DFT results

| Compound | Symmetry | Case | Functional | Remark | Result |
|---|---|---|---|---|---|
| C3Sn3Si2 | Cm | - | PET-MAD-S 1.6 (machine-learned potential) | - | volume 16.7 Å³ per atom |
| MgMn2Rh3 | P4/mmm | neutral Rh-on-Mn antisite, 24-atom cell | SOGGA | - | density of states within about 0.4 eV of the Fermi level 0.940 states/eV per atom; spin polarisation near the Fermi level 45.24 %; largest spin moment on one atom 3.405 μB |
| In2BiTe | Cmcm | (001) surface, d_slab = 12.4 Å | r2SCAN meta-GGA | - | ionization energy 4.19 eV |
| CoPdNi | C2/m | (100) surface, 10.6 Å film | r²SCAN+rVV10 | doubtful: it includes the strain energy of another functional's geometry | surface energy 2.25 J/m² |
| ZrTa2Al4 | I4/mmm | - | EAM (force field) | without LO-TO splitting | highest zone-center phonon 322 cm⁻¹ |
| CoAl4 | I4/mmm | neutral C interstitial, 25-atom cell | GGA-PBEsol | - | density of states within about 0.4 eV of the Fermi level 0.418 states/eV per atom |
| CrRu2Sn | R-3m | point defect Cd_Sn, sublattice concentration 1/8 | GGA-PBEsol | - | density of states within about 0.4 eV of the Fermi level 0.757 states/eV per atom; net spin moment of the cell 0.000 μB; largest spin moment on one atom 2.193 μB |
| HgAl2SeTe3 | P1 | point defect Sb_Se, sublattice concentration 1/5 | PET-OMat-S+D3(BJ) (machine-learned potential) | - | substitution energy 1.90 eV |